First-principles data

MVS run on tetragonal Zn₅PdPt₄ (No. 123), (1 0 1) face, 11.2 Å film finished: density of states within about 0.2 eV of the Fermi level = 0.276 states/eV per atom
optB88-vdW run on Pt₂Ta, (001)-oriented slab, about 8 Å thick ({11-20} on the underlying hexagonal axes), with V for the outermost Ta finished: density of states within about 0.2 eV of the Fermi level = 0.697 states/eV per atom
PBEsol run on hexagonal Nb₂CP (No. 194), (112̄0) face, 4.9 Å film finished: density of states within about 0.2 eV of the Fermi level = 0.528 states/eV per atom
LDA run on monoclinic TaHfS₃Se (No. 6), ultrathin sheet, 3 layers finished: density of states within about 0.2 eV of the Fermi level = 0.387 states/eV per atom
HSE12s run on rhombohedral Cu₂Ir₃ (No. 166), (101̄1) face, 9.2 Å film finished: density of states within about 0.2 eV of the Fermi level = 0.680 states/eV per atom
r²SCAN run on tetragonal Nb₂ZrN (No. 129), (1 0 0) face, 4.9 Å film finished: density of states within about 0.2 eV of the Fermi level = 0.698 states/eV per atom
PBEsol+SOC run on orthorhombic Cu₆NiPt₅ (No. 71), (0 0 1) face, 5.7 Å film (remark: doubtful) finished: density of states within about 0.2 eV of the Fermi level = 1.111 states/eV per atom
PBEsol run on tetragonal AlZr₄ (No. 87), (0 0 1) face, 6.4 Å film finished: density of states within about 0.2 eV of the Fermi level = 1.180 states/eV per atom